formula, case, method, remark, change in s-orbital occupation in the atomic sphere relative to the same atom in the defect-free structure
underdense amorphous InGaZnO4 of density 5.53 g/cm³, "Ga atom (with a share of the trapped electrons; neighbours O at 1.87, 1.91, 2.09 and 2.10 Å; nearest metal Zn at 2.50 Å; 1.81 Å from the defect) at an O vacancy (charge 0; the missing O was bonded to 1 Ga and 3 Zn; nearest metals Zn at 1.7 Å, Ga at 1.8 Å, Zn at 2.2 Å, Zn at 3.3 Å and Zn at 3.5 Å)", r²SCAN, a learned potential made the glass, 0.06